At the HSE06 level, the Y_Hf-Si_Hf complex in ferroelectric orthorhombic HfO₂ (charge 0, spin 1/2, about C1 symmetry, nucleus: O with 2 Hf at 1.99 to 2.05 Å and 1 O at 2.19 Å, with the most spin) (remark: a lower, rearranged state exists; the electron may be partly the host's own) shows a p contribution to the site's PAW-sphere spin magnetisation of 0.515 electrons.